With WC, we obtain for N2 Sn1 Zn1 (R-3m) a computed VBM–CBM gap of 0.67 eV.
Calculations on Li2ScBO4 (I-4) with HSE06 yield a computed VBM–CBM gap of 6.51 eV.
Calculations on S2 V1 (R-3m) ((0001) plane strained biaxially by -0.8%) with PBEsol+SOC yield a near-Fermi-level density of states (DOS, window half-width ≈ 0.2 eV) of 0.715 states/eV per atom and a largest single-site spin moment (m_max) of 0.001 μB.
With HSE06, we obtain for MoRu2Zn (Fm-3m) (at 10 GPa) a near-Fermi-level density of states (DOS, window half-width ≈ 0.2 eV) of 0.110 states/eV per atom.
Calculations on Hf2TiNi (P4mm) with MACE-MPA-0 (machine-learned potential) yield an incompressibility of 117 GPa.
Calculations on P4 Zr3 (R-3m) with HSE06 yield a computed VBM–CBM gap of 0.00 eV.
Calculations on Sc5N4 (R-3m) with HSE06+D3(BJ) yield a computed VBM–CBM gap of 0.00 eV.
Calculations on S1 Se1 Te4 Zr3 (P3m1) ((0001) plane strained biaxially by +2%) with EV93 yield a near-Fermi-level density of states (DOS, window half-width ≈ 0.2 eV) of 0.145 states/eV per atom.
Calculations on Mg1 Se1 (P4_2/mnm) (at p = 1.5 GPa) with PET-OMAD-S (machine-learned potential) yield a volume per atom of 26.3 Å³/atom.
Calculations on c-BN (uniaxially strained by -1.5% along [111], zero transverse strain) with HSE06 yield a computed VBM–CBM gap of 5.89 eV. Measurements on unstrained BN (cubic, F-43m) find a band gap of 6.4 eV.
With r2SCAN, we obtain for K2NiF4-type Ca2SiO4 (I4/mmm) (+2.4% uniaxial strain along [110]) a lattice constant a of 3.610 Å, a unit-cell parameter c of 11.54 Å, a calculated density of 3.804 g/cm^3, an avg. NN distance r_NN of 1.940 Å, a shortest O–neighbor distance in the first coordination shell of 1.791 Å and a distance from oxygen to the furthest atom in its first coordination sphere of 1.805 Å. Experiment gives unstrained Ca2SiO4 (monoclinic (belite), P21/c) a density of 3.28 g/cm³. Experiment gives unstrained Ca2SiO4 (α_HP, I4/mmm) a = 3.564, c = 11.66 Å.
Calculations on ordered SbTeSe0.5S0.5 (P-1) with PET-OMAD-S+D3(BJ) (machine-learned potential) yield a volume per atom of 25.9 Å³/atom.
Calculations on HfZr2 (P6/mmm) (-0.5% biaxial strain in the (0001) plane) with SevenNet-l3i5 (machine-learned potential) (remark: without LO-TO splitting) yield a top zone-centre optical mode of 161 cm-1.
With r2SCAN, we obtain for Mn1 O2 Se2 Sr2 Zn1 (Cm) a largest single-site spin moment (m_max) of 3.903 μB.
With PBEsol, we obtain for In2 Ir1 (P-62m) an elastic stiffness constant C33 of 113.6 GPa, an elastic stiffness constant C44 of 56.05 GPa, a ν (Hill average) of 0.366, a v_L (polycrystal) of 3.753 km s⁻¹, a v_t (polycrystal) of 1.724 km s⁻¹ and a Debye characteristic temperature from elastic data of 216.7 K.
Calculations on ordered Si0.25Ge0.75 (R3m) with MACE-MPA-0 (machine-learned potential) yield a lowest zone-centre optic mode frequency (negative when imaginary) of 58.41 cm-1.
Calculations on Ga1 Hf1 Se1 (P4/nmm) with PBEsol yield a lowest zone-centre optic mode frequency (negative when imaginary) of 84.90 cm-1, a phonon-limited basal-plane resistivity at 300 K of 18.07 uOhm cm, a c-axis resistivity due to electron-phonon scattering at 300 K of 151.1 uOhm cm, an electron-phonon interaction constant lambda of 0.503 and a mean free path l_e of conduction electrons at 300 K of 6.848 nm.
Calculations on Ga1 Nb1 O4 (I-4) with r2SCAN (remark: doubtful) yield a directionally averaged hole effective mass (harmonic mean) of 3.858 m₀.
Calculations on CoPdNi2 (R3m) (+2.4% biaxial strain in the (0001) plane) with HSE06 yield a computed VBM–CBM gap of 0.00 eV.
With PET-OMAD-S (machine-learned potential), we obtain for Ga2AlP2Sb (I-4m2) (remark: without LO-TO splitting) a top zone-centre optical mode of 408 cm-1.
Calculations on ZrTiPd2Cu2In2 (P-4m2) with MACE-MPA-0 (machine-learned potential) yield a volume per atom of 16.8 Å³/atom.
With r2SCAN, we obtain for Ba1 Rh2 Sn1 (R-3m) (remark: doubtful) a ρλ along the c-axis of 109.8 10⁻¹⁶ Ω m².
With r2SCAN, we obtain for Ca1 La2 Se3 (P-3m1) (using the BaLa2Se3 cell parameters) a near-Fermi-level density of states (DOS, window half-width ≈ 0.2 eV) of 0.447 states/eV per atom, a free-carrier plasma energy averaged over all directions of 2.474 eV, an ab-plane unscreened plasma frequency of 2.995 eV, a bare c-axis plasma frequency ω_p,c of 0.651 eV, an orientationally averaged ρλ figure of merit of 37.00 10⁻¹⁶ Ω m² and a basal-plane ρλ of 25.36 10⁻¹⁶ Ω m².
With PET-OMat-S (machine-learned potential), we obtain for AlW2Mo5 (I4/mmm) a lowest zone-centre optic mode frequency (negative when imaginary) of 131.1 cm-1.